First-principles data

aqueous [Rh(C$_{3}$H$_{2}$O$_{4}$)(H$_{2}$O)$_{4}$]⁺ ion, octahedral, singlet, ligand bound by 2 carboxyl O; ligand, in any protonation state: malonate; ωB97M-V/SMD//B3LYP-D4 with no outer waters; HOMO level -10.273 eV; energy of the lowest unoccupied molecular orbital (which may be diffuse) -0.184 eV; Gibbs energy of solvation in a continuum solvent -490.6 kJ mol⁻¹; dipole moment about the center of mass 20.19 D
gas-phase dissociation La(NMe2)2(OH) → La(NMe2)2 + OH; PBE0-D3(BJ)//ωB97X-D3(BJ) (remark: not checked against measurements); bond dissociation energy (BDE) at 0 K 4.99 eV